gaseous Ni(OH)(dmamp), name: (1-dimethylamino-2-methyl-2-propoxo)(hydroxo)nickel by ωB97M-V//ωB97X-D3(BJ) (remark: the singlet is spin-contaminated, so the true gap is probably about twice this) => singlet–triplet electronic energy gap (E$_{S}$ − E$_{T}$) 0.51 eV
alpha-gallium nitride, complex of a gallium-site vacancy and indium incorporated on the gallium sublattice, total spin moment of 2 μB in the -1 charge state and 1 μB in the -2 charge state, with a metastable structure in the -2 charge state by r²SCAN (remark: the carrier moves to other atoms on the way, and a lower barrier may exist; such barriers missed their lab check, and real ones can be far lower) => classical electron capture barrier at charge -1 from the configuration coordinate diagram 0.46 eV, activation barrier for capture of an electron at charge -1, Marcus model 0.25 eV
a-InGaZnO (In:Ga:Zn = 2:3:1), H atom (of a hydroxyl; nearest O at 0.983 and 1.84 Å; its O has In at 2.29 Å (which has 6 O), In at 2.38 Å (5 O), In at 2.41 Å (6 O)) at interstitial H (charge -1; as a hydroxyl; nearest metals Ga at 2.3 Å, In at 2.8 Å, In at 2.8 Å, In at 2.9 Å and Ga at 2.9 Å) by LAK on r2SCAN geometries (remark: such values missed their lab check, which had only other elements; a learned potential made the glass; metals trap two of the electrons, and in HSE06 such forms are almost never as stable as charge +1; includes a lasting rearrangement of the glass) => NQCC C_Q for ²H 0.234 MHz, asymmetry η$_{Q}$ of the quadrupole coupling tensor 0.04
MoCl$_{4}$* dissociation to MoCl$_{3}$* + Cl* on Si/Mo(321) with 5.4 Si atoms/nm², slab area 1.11 × 10⁻¹⁴ cm² per cell by optB88-vdW//rev-vdW-DF2 (remark: the same calculation in rev-vdW-DF2 missed its lab check on clean surfaces' barriers) => E$_{a}$,app (from the gas-phase reactant) -3.67 eV, ΔE$_{a}$,app (covered − clean), with gas-phase reference states 2.16 eV
gas-phase dissociative ionization e⁻ + AsH2(SMe) → AsH2 + SMe⁺ (rearranged) + 2 e⁻ by r2SCAN-D4//ωB97X-D3(BJ) (remark: not checked against measurements) => thermochemical threshold at 0 K 10.35 eV
Ni3Sn4 in C2/m, Ni3Sn4-type structure, axes b < c < a, β = 105°, in shear on (010) along [001], other stresses relaxed by r²SCAN (remark: not checked against measurements) => engineering shear strain γ at the ideal shear strength 21 %
MFM capacitor at 0 V (ferroelectric: Pca21 HfO$_{2}$ (001), both electrodes: Si-terminated MoSi$_{2}$ (001)), 8 cation planes thick, tetragonal MoSi2 strained to fit the film, abrupt single-domain model, polarization counted from cubic fluorite, polarized from bottom to top, with one O moved from the film's outermost layer into the electrode at the bottom interface, one per 52 Å², neutral cell by PBEsol on r2SCAN+rVV10 geometries (remark: the same calculation in r2SCAN+rVV10 missed its lab check) => E(O moved into electrode) − E(O on its original site) 3.54 eV
an extra Mg atom in borosilicate glass with four B to 15 Si, charge 0, mean over cells' lowest sites by r²SCAN (remark: not checked against measurements; the glass is a bond-switching model) => solution energy referenced to bulk Mg 0.84 eV, solution energy relative to an isolated Mg atom -0.87 eV
vacant oxygen site near the boundary between the Al$_{2}$O$_{3}$ overlayer and indium-terminated InP(001), 5.8 Å into the amorphous Al2O3 from interface 2, the lower cation-terminated (001) face of InP against Al2O3, at a site bonded to 3 Al by HSE06 (remark: one site in one model; this method missed its lab check) => (+1/0) charge transition level above the VBM of InP 1.14 eV, conduction band minimum of InP minus the (+1/0) charge transition level 0.18 eV, ε(+1/0) − E$_{VBM}$, a-Al$_{2}$O$_{3}$ 2.72 eV, energy from the +1/0 transition level up to the amorphous Al$_{2}$O$_{3}$ CBM 2.72 eV
an extra Sr atom in porous organosilicate glass (SiCOH) with two methyl groups to three Si, mean over cells' lowest sites by PBEsol on r2SCAN geometries (remark: not checked against measurements; the glass is a bond-switching model) => trap level E$_{t}$ − E$_{v}$ (0/+2) 3.33 eV
H interstitial near where pseudomorphic In$_{0.5}$Ga$_{0.5}$P meets the (001) face of GaAs, 5.3 Å into In$_{0.5}$Ga$_{0.5}$P from interface 1, bonded to 1 P in charge state +1 and to 1 Ga in charge state -1 by HSE06 (remark: one site in one model; a metastable level; its depth differs with its charge; this method missed its lab check) => (+1/0) charge transition level above the VBM of GaAs 1.19 eV, conduction band minimum of GaAs minus the (+1/0) charge transition level 0.06 eV, (+1/0) charge transition level above the VBM of In$_{0.5}$Ga$_{0.5}$P 1.54 eV, conduction band minimum of In$_{0.5}$Ga$_{0.5}$P minus the (+1/0) charge transition level 0.22 eV, (0/-1) charge transition level above the VBM of GaAs 0.54 eV, conduction band minimum of GaAs minus the (0/-1) charge transition level 0.70 eV
Si(110), with one H on each top Si atom, etch step (*Si)(*SiH)2SiBr + H2O(g) → (*Si)(*SiH)SiBr(OH) + *SiH2 (H2O breaking the Si-Si chain bond), 1.25 nm² cell by r2SCAN+rVV10 => equilibrium length of the product's new Si-O bond 1.67 angstrom, equilibrium length of the product's new Si-H bond 1.52 angstrom